Simulation summary

compound & space group & case & theory & remark & result \\
\hline
clean Mo(110) & - & band of the C-O stretch of O bonded to C and two Mo (the highest in wavenumber of 3 such; one mode per cell) at the reacting site after the step Ru(dmbd)(CO)3 → Ru(dmbd)(CO)2* + CO* (dmbd = 2,3-dimethylbutadiene), cell covering 1.1 square nanometres & rev-vdW-DF2 & not checked against measurements; the product may have lower forms & IR intensity per cell with the field normal to the surface 12 km/mol \\
4H-silicon carbide & - & Rh on the Si site (RhSi), 4H polytype, charge 0, spin 1/2, on the hexagonal site of Si, about Cs symmetry, nucleus: C with 3 Si at 1.86 to 1.89 Å and 1 Rh at 1.98 Å, 1.98 Å from the atom with the most spin & r2SCAN on HSE06 geometries & - & Voronoi spin population of the atom 0.056 electrons \\
IrO$_{2}$/o-HfO$_{2}$/IrO$_{2}$ stack in short circuit ((001)-oriented Pca2_1 film, O-terminated (100) electrodes) & - & 8 cation planes thick, rutile IrO2 strained to fit the film, abrupt single-domain model, polarization counted from cubic fluorite, polarized from bottom to top, with one O moved from the film's outermost layer into the electrode at the top interface, one per 79 Å², neutral cell & PBEsol with a finer k-mesh on r2SCAN+rVV10 geometries & the same calculation in r2SCAN+rVV10 missed its lab check; the electrode is strained by up to 5.1%; the film became distorted at an interface & energy to transfer that O atom into the electrode 5.85 eV \\
HfZrO4 & Pc & N on O's site next to Ti on Hf's site, polar orthorhombic phase, Hf and Zr in alternate (001) planes, charge 0, spin 1/2, on the O site with 2 Hf and 1 Zr at a mean 2.11 Å, about C1 symmetry & r2SCAN on HSE06 geometries & this charge is never the stable one & total spin population on the Hf atoms 0.00 electrons; total spin population on the N atoms 0.82 electrons; total spin population on the O atoms 0.21 electrons; total spin population on the Ti atoms -0.02 electrons; total spin population on the Zr atoms -0.01 electrons \\